Task: estimate the GGA-PBE result for a neutral platinum monovacancy (next to 12 Mn) in tetragonal ReMn5Pt2 in P4/mmm (32-atom cell, μi = μi(pure element)).
Answer: ΔEf 3.58 eV

Task: estimate the r2SCAN+rVV10 result for the (110) surface of Ga3AsN2 in Cmc21 (10.3 Å film).
Answer: electron affinity (EA) 4.15 eV

Q: What does GGA-PBE give for TlBiSSe in C2/m?
A: The lowest zone-center optical phonon frequency (negative if imaginary) is 33.73 cm-1.

Q: What does GGA-PBE give for the (10-10) facet of rhombohedral InAlS3 in R-3 (thickness t = 5.5 Å)?
A: The E_surf is 0.18 J m-2.